{"compound": "(11-20)-oriented F6FeGa surface", "space_group": "R-3, No. 148", "system": "terminated by 2 F over F", "method": "r2SCAN+U", "sphere-integrated magnetic moment of the topmost iron atoms [μB]": 3.84}
{"compound": "(110)-oriented BaCr2La2O9Ti surface", "space_group": "Cmmm, No. 65", "system": "terminated by half a plane of BaO over CrO2", "method": "r2SCAN+U", "sphere-integrated magnetic moment of the topmost chromium atoms [μB]": 2.20}
{"compound": "(111)-oriented Co2PtRh surface", "space_group": "P4/mmm, No. 123", "system": "terminated by Co2PtRh over Co2PtRh", "method": "r²SCAN", "sphere-integrated magnetic moment of the topmost cobalt atoms [μB]": 2.22, "sphere-integrated magnetic moment of the topmost rhodium atoms [μB]": 0.96, "sphere-integrated magnetic moment of the topmost platinum atoms [μB]": 0.37}
{"compound": "SrLa2RhO6", "space_group": "P21/c", "system": "(010) surface, ending in O over O and LaO", "method": "r²SCAN", "sphere-integrated magnetic moment of the topmost rhodium atoms [μB]": 0.51}
{"compound": "(100)-oriented bilayer Ruddlesden–Popper La3Ni2O7 surface", "space_group": "Cmcm, No. 63", "system": "terminated by O over La", "method": "r²SCAN", "sphere-integrated magnetic moment of the topmost nickel atoms [μB]": 1.23}
{"compound": "(112)-oriented C16H12MnN2O4 surface", "space_group": "P-1, No. 2", "system": "terminated by H (out of CH) over O (out of OH2), N, half a plane of C, H, 2 H (out of OH2), C (out of CH) and C", "method": "r2SCAN+rVV10", "sphere-integrated magnetic moment of the topmost manganese atoms [μB]": 4.04}
{"compound": "(100)-oriented GdNaO2 surface", "space_group": "I41/amd, No. 141", "system": "terminated by GdNaO2 over GdNaO2", "method": "r²SCAN", "sphere-integrated magnetic moment of the topmost gadolinium atoms [μB]": 6.82}
{"compound": "(001)-oriented BiGaMnO5 surface", "space_group": "Pbam, No. 55", "system": "terminated by half a plane of Bi2O2 over MnO2", "method": "r2SCAN+U", "sphere-integrated magnetic moment of the topmost manganese atoms [μB]": 2.46}
{"compound": "(001)-oriented CuMnTe4 surface", "space_group": "P2/m, No. 10", "system": "terminated by half a plane of Cu over Te", "method": "r2SCAN+rVV10", "sphere-integrated magnetic moment of the topmost manganese atoms [μB]": 3.69}
{"compound": "(001)-oriented AsBiMnO5 surface", "space_group": "P-1, No. 2", "system": "terminated by O over As", "method": "r2SCAN+U", "sphere-integrated magnetic moment of the topmost manganese atoms [μB]": 4.16}
{"compound": "(001)-oriented alpha-FeHO2 surface", "system": "terminated by H over half a plane of O, half a plane of O and Fe", "method": "r2SCAN+U", "sphere-integrated magnetic moment of the topmost iron atoms [μB]": 3.71}
{"compound": "(10-11)-oriented NiPt surface", "space_group": "R-3m, No. 166", "system": "terminated by half a plane of Ni over Pt", "method": "r²SCAN", "sphere-integrated magnetic moment of the topmost nickel atoms [μB]": 1.12}
{"compound": "EuCuTeF", "space_group": "P4/nmm", "system": "(102) surface, ending in CuF over Te", "method": "r²SCAN", "sphere-integrated magnetic moment of the topmost europium atoms [μB]": 6.71}
{"compound": "(001)-oriented AgO24P6Ti4 surface", "space_group": "P-1, No. 2", "system": "terminated by Ti (out of TiO2) over 2 O (out of TiO2) and O", "method": "r²SCAN", "sphere-integrated magnetic moment of the topmost silver atoms [μB]": 0.49}
{"compound": "Mn2O(BO3)", "space_group": "P21/c", "system": "(10-1) surface, ending in O (out of Mn2O3B) over Mn2O2B (out of Mn2O3B) and O", "method": "r2SCAN+U", "sphere-integrated magnetic moment of the topmost manganese atoms [μB]": 3.97}
{"compound": "MnGaSe3", "space_group": "Pnma", "system": "(100) surface, ending in Se over Se and Mn", "method": "r²SCAN", "sphere-integrated magnetic moment of the topmost manganese atoms [μB]": 4.03}
{"compound": "(10-10)-oriented hexagonal Laves phase Fe2Nb surface", "system": "terminated by Nb2Fe over 2 Fe", "method": "r²SCAN", "sphere-integrated magnetic moment of the topmost iron atoms [μB]": 3.09}
{"compound": "TiMnPd6", "space_group": "P4/mmm", "system": "(112) surface, ending in TiMnPd6 over TiMnPd6", "method": "r²SCAN", "sphere-integrated magnetic moment of the topmost manganese atoms [μB]": 4.32}
{"compound": "(10-10)-oriented AlCMn2 surface", "space_group": "P63/mmc, No. 194", "system": "terminated by Al (out of Mn2Al) over 2 Mn (out of Mn2Al) and 2 C", "method": "r²SCAN", "sphere-integrated magnetic moment of the topmost manganese atoms [μB]": 2.81}
{"compound": "(101)-oriented As2BaCr2 surface", "space_group": "I4/mmm, No. 139", "system": "terminated by As over Cr", "method": "r²SCAN", "sphere-integrated magnetic moment of the topmost chromium atoms [μB]": 3.22}
{"compound": "(10-2)-oriented B5NdNiO10 surface", "space_group": "P21/c, No. 14", "system": "terminated by O over Nd", "method": "r2SCAN+U", "remark": "4f moments left out", "sphere-integrated magnetic moment of the topmost nickel atoms [μB]": 1.69}
{"compound": "anapaite (Ca2Fe(PO4)2·4H2O)", "system": "(001) face, terminated by O over OH", "method": "r2SCAN+U", "sphere-integrated magnetic moment of the topmost iron atoms [μB]": 3.43}
{"compound": "(001)-oriented Fe5Ga2Si surface", "space_group": "I4/mmm, No. 139", "system": "terminated by Ga over 2 Fe", "method": "r²SCAN", "sphere-integrated magnetic moment of the topmost iron atoms [μB]": 2.50}
{"compound": "(10-10)-oriented Cl9Cs3W2 surface", "space_group": "P63/mmc, No. 194", "system": "terminated by half a plane of CsCl over 2 Cl, CsW, Cl, 2 Cl, Cl, CsW, 2 Cl, CsCl and 2 Cl", "method": "r2SCAN+U+rVV10", "sphere-integrated magnetic moment of the topmost tungsten atoms [μB]": 1.78}